crystal  symmetry  method  calculated minimum vertical gap between the valence and conduction bands [eV]  calculated density [g/cm³]  energy above the lowest-energy combination of other phases [meV/atom]
BaCe2EuO6  Pmc21  HSE06 hybrid DFT  1.49  6.78  56